Simulation summary

* TiMo3Se4Te4 (#6), +2.4% biaxial strain parallel to (001): rev-vdW-DF2 lattice constant a 6.330 Å, lattice constant b 3.519 Å, lattice constant c 13.06 Å, density 6.719 g/cm³, mean distance to the nearest neighbour 2.625 Å, shortest distance from Ti to its first shell of neighbours 2.533 Å
* ScGe2GaTe5 (#156), constrained to the ScGe2SbTe5 lattice: LDA density of states within about 0.2 eV of the Fermi level 0.376 states/eV per atom